Computed values

With revTPSS, we obtain for Al₂W (Fm3̄m) (constrained to the TaAl₂ lattice) (remark: doubtful) a mean density of states in a window of roughly ±0.2 eV centred on E_F of 1.202 states/eV per atom. Calculations on Ga3AlN2P2 (Cm) with PBEsol+D3 yield a mean density of states in a window of roughly ±0.2 eV centred on E_F of 0.035 states/eV per atom.